- LuLiC2O6 [R-3], [0001] axis strained uniaxially by +1.6%: r2SCAN+D4 energy relative to the unstrained cell 0.716 meV/atom, uniaxial stress, positive in tension 1.379 GPa